HSE06 gives ZrNBr in R-3m a theoretical E$_{g}$ of 2.39 eV. r²SCAN predicts that ScLuN$_{2}$ in R$\bar{3}$m has a theoretical E$_{g}$ of 0.20 eV.